Simulation summary

- SrFeF4 in C2/c: r²SCAN+U nearest-neighbour Fe–F distance 2.00 angstrom, nearest-neighbour Sr–F distance 2.43 angstrom
- Sc4Ru2CuAl in R-3m: r2SCAN meta-GGA avg. Bader charge (Sc) 1.48 e, avg. Bader charge (Ru) -2.06 e, avg. Bader charge (Cu) -1.14 e, avg. Bader charge (Al) -0.65 e